First-principles data

We ran PBEsol on TiTa2Nb2 (space group C2/m) and found that its elastic Debye temperature is 263.2 K.
We ran PET-OMAD-S (machine-learned potential) on Ti2GaN (space group R3m) and found that its elastic Debye temperature is 577.0 K.
We ran PBEsol on Sn2CSi5 (space group Cmm2) and found that its elastic Debye temperature is 401.7 K.
We ran PBE0 on orthorhombic Na2AgCl3 (space group Immm) and found that its elastic Debye temperature is 234.5 K.
We ran HSE06 on orthorhombic AlInPBi (space group Pmm2) and found that its elastic Debye temperature is 247.8 K.
When In3BSbAs3 (space group Amm2) is calculated with PET-OMat-S (machine-learned potential), the elastic Debye temperature is 253.8 K.
We ran PBEsol on tetragonal Ca3BeN2O (space group P4/mmm) and found that its elastic Debye temperature is 568.2 K.
When tetragonal AuAlSe2 (space group P42/m) is calculated with LDA, the elastic Debye temperature is 127.2 K.
When In6P3As2Sb (space group Pmm2) is calculated with PBEsol, the elastic Debye temperature is 248.3 K.
We ran PBEsol on monoclinic Ta2VCo2Mo (space group C2/m) and found that its elastic Debye temperature is 380.5 K.
When tetragonal La2PdCu (space group P4/mmm) is calculated with optB88-vdW, the elastic Debye temperature is 169.5 K.
When monoclinic Pb2SiGe3 (space group Cm) is calculated with PBEsol, the elastic Debye temperature is 221.7 K.
We ran PBEsol on Na2Li2ZrO4 (space group C2/m) and found that its elastic Debye temperature is 526.8 K.
When rhombohedral MgZnSe2 (space group R3m) is calculated with PBEsol, the elastic Debye temperature is 249.3 K.
We ran PBEsol on tetragonal MgZrZn2 (space group P4/mmm) and found that its elastic Debye temperature is 337.5 K.
When LuGaB2O6 (space group R-3) is calculated with PBEsol, the elastic Debye temperature is 569.2 K.
We ran PBEsol on rhombohedral Zr2InC (space group R-3m) and found that its elastic Debye temperature is 425.1 K.
When CaBeSe2 (space group Cm) is calculated with PBEsol, the elastic Debye temperature is 247.4 K.
When tetragonal Sr2PdAg (space group P4/mmm) is calculated with HISS, the elastic Debye temperature is 179.2 K.
We ran PBEsol on orthorhombic Ti5Pd (space group Cmmm) and found that its elastic Debye temperature is 318.4 K.
When orthorhombic PtZn2Al (space group Pmmn) is calculated with PBEsol, the elastic Debye temperature is 291.9 K.
When monoclinic ZrSe2 (space group P21/m) is calculated with PBEsol, the elastic Debye temperature is 269.7 K.
We ran PBEsol on orthorhombic InGa2Sb3 (space group Pmm2) and found that its elastic Debye temperature is 228.2 K.
When monoclinic AgGaO2 (space group C2/m) is calculated with PBEsol, the elastic Debye temperature is 379.7 K, the elastic constant C11 is 245.7 GPa, the elastic constant C12 is 90.65 GPa, the elastic constant C13 is 85.14 GPa, the elastic constant C33 is 441.2 GPa and the elastic constant C44 is 15.62 GPa.